Simulation summary

monoclinic Co1 Ge2 Pt3 Si2 (Pm) by PET-OMat-S (machine-learned potential) => isotropic shear modulus μ (Hill approximation) 61.33 GPa, Hill-averaged Young's modulus 163.6 GPa, polycrystalline Poisson's ratio ν (Hill average) 0.333, longitudinal sound velocity v_l (polycrystalline) 4.597 km/s, aggregate shear-wave velocity V_S 2.299 km/s, elastic Debye temperature θ_D 310.5 K
trigonal As2 In3 P1 (P3m1) by PET-MAD-S 1.6+D3(BJ) (machine-learned potential) => isotropic shear modulus μ (Hill approximation) 25.40 GPa, Hill-averaged Young's modulus 66.88 GPa, elastic stiffness coefficient c11 100.7 GPa, elastic stiffness coefficient c12 43.55 GPa, elastic stiffness coefficient c13 37.06 GPa, elastic stiffness coefficient c33 109.4 GPa
MgSnN2 (P3m1) by DFT (LDA) (remark: doubtful) => isotropic shear modulus μ (Hill approximation) 65.17 GPa, Hill-averaged Young's modulus 166.8 GPa, elastic stiffness coefficient c11 230.7 GPa, elastic stiffness coefficient c12 95.81 GPa, elastic stiffness coefficient c13 66.55 GPa, elastic stiffness coefficient c33 218.4 GPa
RuScAl2O6 (R3) by SevenNet-0 (machine-learned potential) => isotropic shear modulus μ (Hill approximation) 70.82 GPa, Hill-averaged Young's modulus 187.3 GPa, elastic stiffness coefficient c11 308.5 GPa, elastic stiffness coefficient c12 171.5 GPa, elastic stiffness coefficient c13 115.7 GPa, elastic stiffness coefficient c33 214.2 GPa
RbSn2AsBr2 (P-6m2) by DFT-PBEsol => isotropic shear modulus μ (Hill approximation) 12.91 GPa, Hill-averaged Young's modulus 34.07 GPa, elastic stiffness coefficient c11 40.34 GPa, elastic stiffness coefficient c12 24.36 GPa, elastic stiffness coefficient c13 24.06 GPa, elastic stiffness coefficient c33 61.84 GPa
ScGaSi2O7 (C2) by MACE-MPA-0 (machine-learned potential) => isotropic shear modulus μ (Hill approximation) 67.86 GPa, Hill-averaged Young's modulus 177.3 GPa, polycrystalline Poisson's ratio ν (Hill average) 0.306, longitudinal sound velocity v_l (polycrystalline) 7.984 km/s, aggregate shear-wave velocity V_S 4.221 km/s, elastic Debye temperature θ_D 627.7 K
monoclinic Ge3 Ni3 Ru1 Si1 (Pm) by MACE-MPA-0 (machine-learned potential) => isotropic shear modulus μ (Hill approximation) 61.38 GPa, Hill-averaged Young's modulus 160.8 GPa, polycrystalline Poisson's ratio ν (Hill average) 0.310, longitudinal sound velocity v_l (polycrystalline) 5.306 km/s, aggregate shear-wave velocity V_S 2.784 km/s, elastic Debye temperature θ_D 387.3 K
monoclinic Hf1 N6 Zr5 (C2/m) by PET-OMAD-S (machine-learned potential) => isotropic shear modulus μ (Hill approximation) 137.6 GPa, Hill-averaged Young's modulus 347.8 GPa, polycrystalline Poisson's ratio ν (Hill average) 0.264, longitudinal sound velocity v_l (polycrystalline) 7.106 km/s, aggregate shear-wave velocity V_S 4.024 km/s, elastic Debye temperature θ_D 586.8 K
tetragonal Ba1 O8 Sr1 W2 (I-4) by PET-OMat-S (machine-learned potential) => isotropic shear modulus μ (Hill approximation) 25.05 GPa, Hill-averaged Young's modulus 65.61 GPa, elastic stiffness coefficient c11 95.70 GPa, elastic stiffness coefficient c12 50.74 GPa, elastic stiffness coefficient c13 37.18 GPa, elastic stiffness coefficient c33 80.30 GPa
orthorhombic Nb1 Sb2 Ta1 (Imm2) by PET-OMat-S (machine-learned potential) => isotropic shear modulus μ (Hill approximation) 60.46 GPa, Hill-averaged Young's modulus 157.2 GPa, polycrystalline Poisson's ratio ν (Hill average) 0.299, longitudinal sound velocity v_l (polycrystalline) 4.604 km/s, aggregate shear-wave velocity V_S 2.463 km/s, elastic Debye temperature θ_D 294.3 K
ScInN2 (P4/mmm) by PET-MAD-S 1.6 (machine-learned potential) => isotropic shear modulus μ (Hill approximation) 125.2 GPa, Hill-averaged Young's modulus 309.4 GPa, elastic stiffness coefficient c11 390.5 GPa, elastic stiffness coefficient c12 75.39 GPa, elastic stiffness coefficient c13 124.8 GPa, elastic stiffness coefficient c33 324.7 GPa
trigonal In4 S1 Se3 (P3m1) by PET-OMat-S+D3(BJ) (machine-learned potential) => isotropic shear modulus μ (Hill approximation) 10.38 GPa, Hill-averaged Young's modulus 27.59 GPa, elastic stiffness coefficient c11 59.89 GPa, elastic stiffness coefficient c12 20.01 GPa, elastic stiffness coefficient c13 12.65 GPa, elastic stiffness coefficient c33 39.03 GPa
La4Mn3NiSi4 (Pmm2) by MACE-MPA-0 (machine-learned potential) => isotropic shear modulus μ (Hill approximation) 24.63 GPa, Hill-averaged Young's modulus 62.14 GPa, polycrystalline Poisson's ratio ν (Hill average) 0.262, longitudinal sound velocity v_l (polycrystalline) 3.584 km/s, aggregate shear-wave velocity V_S 2.037 km/s, elastic Debye temperature θ_D 245.2 K
orthorhombic Ge2 Si2 Ta1 Ti1 (F222) by MACE-MPA-0 (machine-learned potential) => isotropic shear modulus μ (Hill approximation) 117.9 GPa, Hill-averaged Young's modulus 287.2 GPa
orthorhombic Cd1 O2 Zn1 (Pmc21) by DFT-PBEsol (remark: doubtful) => isotropic shear modulus μ (Hill approximation) 25.02 GPa, Hill-averaged Young's modulus 70.26 GPa, polycrystalline Poisson's ratio ν (Hill average) 0.404, longitudinal sound velocity v_l (polycrystalline) 4.984 km/s, aggregate shear-wave velocity V_S 1.998 km/s, elastic Debye temperature θ_D 280.2 K
trigonal Bi2 Pb3 (P-3m1) by PET-OMat-S (machine-learned potential) (remark: doubtful: it relaxed to a cell whose proportions differ from the given one's by over 8%) => isotropic shear modulus μ (Hill approximation) 3.50 GPa, Hill-averaged Young's modulus 10.17 GPa, elastic stiffness coefficient c11 44.54 GPa, elastic stiffness coefficient c12 38.42 GPa, elastic stiffness coefficient c13 26.80 GPa, elastic stiffness coefficient c33 44.27 GPa